Computed values

With DFT (r2SCAN), we obtain for Ti3WAl2C2 (P3m1) a volume of 13.6 Å³/atom. Calculations on intermetallic IrIn5 (I4/mcm, tetragonal) with DFT (r2SCAN) yield a volume of 22.7 Å³/atom.